Computed values

When trigonal Te (P3121) (+2% biaxial strain in the (0001) plane, other dimensions held) is calculated with DFT-PBEsol (remark: doubtful: the gap is so narrow that the bands may be crossed or inverted), the theoretical band gap Eg is 0.02 eV. As measured, unstrained Te (P3121) has a band gap of 0.33 eV (0 K).